Computed values

AlB2 in P6/mmm
functional: r2SCAN meta-GGA
remark: not checked against measurements
a-axis ρ₀λ figure of merit in the constant-mean-free-path approximation: 11.2 ×10⁻¹⁶ Ω m²
product of bulk resistivity and electron mean free path for current along c, with constant mean free path: 6.73 ×10⁻¹⁶ Ω m²
directionally averaged resistivity–mean free path product, constant-λ approximation: 9.16 ×10⁻¹⁶ Ω m²

La₂CuGe₆ in Amm2, #38, r2SCAN cell and atomic positions, with c > a > b
functional: LAK
a-axis ρ₀λ figure of merit in the constant-mean-free-path approximation: 23.1 ×10⁻¹⁶ Ω m²
ρλ along the b axis at constant λ: 19.9 ×10⁻¹⁶ Ω m²
product of bulk resistivity and electron mean free path for current along c, with constant mean free path: 49.8 ×10⁻¹⁶ Ω m²
resistivity-mean free path product ρλ in the constant-λ approximation (from the orientationally averaged conductivity): 26.4 ×10⁻¹⁶ Ω m²

BaPt₂Cd₄ in P4₂/mnm, #136, r2SCAN-optimized geometry
functional: HSE06 hybrid DFT
a-axis ρ₀λ figure of merit in the constant-mean-free-path approximation: 21.6 ×10⁻¹⁶ Ω m²
product of bulk resistivity and electron mean free path for current along c, with constant mean free path: 13.0 ×10⁻¹⁶ Ω m²
resistivity-mean free path product ρλ in the constant-λ approximation (from the orientationally averaged conductivity): 17.7 ×10⁻¹⁶ Ω m²

NaSn₅ in P-42₁m, #113, r2SCAN-optimized geometry
functional: GGA-PBEsol
a-axis ρ₀λ figure of merit in the constant-mean-free-path approximation: 20.2 ×10⁻¹⁶ Ω m²
product of bulk resistivity and electron mean free path for current along c, with constant mean free path: 175 ×10⁻¹⁶ Ω m²
resistivity-mean free path product ρλ in the constant-λ approximation (from the orientationally averaged conductivity): 28.7 ×10⁻¹⁶ Ω m²

Zr₅Ge₃ in P6₃/mcm, #193, r2SCAN-optimized geometry
functional: r2SCAN+SOC
a-axis ρ₀λ figure of merit in the constant-mean-free-path approximation: 32.4 ×10⁻¹⁶ Ω m²
product of bulk resistivity and electron mean free path for current along c, with constant mean free path: 17.8 ×10⁻¹⁶ Ω m²
resistivity-mean free path product ρλ in the constant-λ approximation (from the orientationally averaged conductivity): 25.5 ×10⁻¹⁶ Ω m²

CaMgPd in Pnma, #62, r2SCAN cell and atomic positions, with c > a > b
functional: GGA-PBEsol
a-axis ρ₀λ figure of merit in the constant-mean-free-path approximation: 16.8 ×10⁻¹⁶ Ω m²
ρλ along the b axis at constant λ: 14.5 ×10⁻¹⁶ Ω m²
product of bulk resistivity and electron mean free path for current along c, with constant mean free path: 18.7 ×10⁻¹⁶ Ω m²
resistivity-mean free path product ρλ in the constant-λ approximation (from the orientationally averaged conductivity): 16.5 ×10⁻¹⁶ Ω m²

ScPdSn in P-62c, r2SCAN structure
functional: r2SCAN+SOC
a-axis ρ₀λ figure of merit in the constant-mean-free-path approximation: 74.2 ×10⁻¹⁶ Ω m²
product of bulk resistivity and electron mean free path for current along c, with constant mean free path: 22.9 ×10⁻¹⁶ Ω m²
resistivity-mean free path product ρλ in the constant-λ approximation (from the orientationally averaged conductivity): 42.5 ×10⁻¹⁶ Ω m²

Mg₂Tl in P-62m, #189, r2SCAN-optimized geometry
functional: r2SCAN meta-GGA
a-axis ρ₀λ figure of merit in the constant-mean-free-path approximation: 19.9 ×10⁻¹⁶ Ω m²
product of bulk resistivity and electron mean free path for current along c, with constant mean free path: 11.3 ×10⁻¹⁶ Ω m²
resistivity-mean free path product ρλ in the constant-λ approximation (from the orientationally averaged conductivity): 15.9 ×10⁻¹⁶ Ω m²